1. TiPdAl2 (space group P4/mmm): r2SCAN meta-GGA magnetic moment 0.00 Bohr magnetons per atom
2. MnFe2Rh (space group I-4m2): r2SCAN meta-GGA plasma frequency ωp 3.95 eV, r.m.s. Fermi speed 2.91 ×10⁵ m/s, product of resistivity and mean free path 10.9 ×10⁻¹⁶ Ω m², minimum plasma energy ħω_p 3.55 eV, maximum Drude plasma frequency 4.65 eV, ρλ along the most favorable axis 9.40 ×10⁻¹⁶ Ω m²
3. C8H5NO6 (space group C2/c): r2SCAN+rVV10 average atomic basin volume of carbon from Bader analysis 9.2 Å^3, average atomic basin volume of hydrogen from Bader analysis 4.1 Å^3, average atomic basin volume of oxygen from Bader analysis 15.7 Å^3, average atomic basin volume of nitrogen from Bader analysis 5.7 Å^3
4. SrLaMnTaO6 (space group Pc): r2SCAN+U band gap pressure coefficient -49.3 meV/GPa, calculated slope of Eg versus the natural logarithm of volume 7.34 eV, calculated hydrostatic deformation potential of the lowest direct gap (dE/d ln V) 7.40 eV, volume scaling exponent of the magnetic moment 0.08, bulk modulus B 149 GPa
5. Ti6RuTe2 (space group P-62m): r2SCAN meta-GGA width of the hyperbolic region 0.00 eV, interband ε2 averaged over 800–2500 nm 41
6. C18H10S2 (space group P21/c): r2SCAN+rVV10 valence-band separation Ev1 − Ev2 0.00 eV
7. YPd3Ge2 (space group P63/mmc): r2SCAN meta-GGA real part of the dielectric constant at a wavelength of 633 nm -7.3, imaginary permittivity ε″ at 633 nm 11
8. Cs3Y2PuTe6 (space group C2/m): r2SCAN+rVV10 magnetisation μ0M 0.12 T
9. Co7Ir3 (space group Amm2): r2SCAN meta-GGA magnetic moment 1.51 Bohr magnetons per atom
10. K3BrCl2 (space group P-3m1): r2SCAN+rVV10 formation energy from the elements -2.18 eV/atom
11. Y4Rh7Sn6 (space group Im-3m): r2SCAN meta-GGA plasma frequency ωp 2.82 eV, r.m.s. Fermi speed 3.44 ×10⁵ m/s, product of resistivity and mean free path 22.9 ×10⁻¹⁶ Ω m²
12. LaPtCuIn2 (space group P4/nmm): r2SCAN meta-GGA real part of the dielectric constant at a wavelength of 633 nm -6.0, imaginary permittivity ε″ at 633 nm 14
13. Pd5CdSe (space group P4/mmm): r2SCAN meta-GGA volume 16.4 Å³ per atom
14. Ba2SrCu (space group Cmcm): r2SCAN+rVV10 plasma frequency ωp 2.10 eV, r.m.s. Fermi speed 2.78 ×10⁵ m/s, product of resistivity and mean free path 33.6 ×10⁻¹⁶ Ω m², minimum plasma energy ħω_p 1.99 eV, maximum Drude plasma frequency 2.20 eV, ρλ along the most favorable axis 29.3 ×10⁻¹⁶ Ω m²
15. AgCoPO4 (space group I-4): r2SCAN+U shifted to the HSE06 gap ordinary refractive index at 589 nm 1.72, refractive index for 589 nm light polarised parallel to the c-axis 1.71
16. Hf5TiFe6 (space group Immm): r2SCAN meta-GGA 5d-projected local density of states at the Fermi level per eV per hafnium atom 0.20, 3d-projected local density of states at the Fermi level per eV per titanium atom 0.27, 3d-projected local density of states at the Fermi level per eV per iron atom 0.38